{"compound": "reconstructed hydroxylated hexagonal La₂O₃(0001) (OH-terminated) with 0.8 OH/nm² replaced by Cl", "system": "in-plane supercell area: 1.20 nm2", "method": "r²SCAN+rVV10", "remark": "from a provisional projection", "average Cl–La ICOHP of added Cl bonded to 3 La [eV]": -1.71, "mean Cl-La bond order (ICOBI) for added Cl bonded to 3 La": 0.27}